Within optB88-vdW//rev-vdW-DF2, CoCp2 adsorbed on Co/Si-terminated CoSi(100) (remark: the same calculation in rev-vdW-DF2 missed its lab check on binding energies) is found to have a harmonic Gibbs free energy of adsorption at 10 Pa and 200 °C of 0.03 eV, a harmonic Gibbs free energy of adsorption at 10 Pa and 300 °C of 0.31 eV and a harmonic Gibbs free energy of adsorption at 10 Pa and 400 °C of 0.59 eV.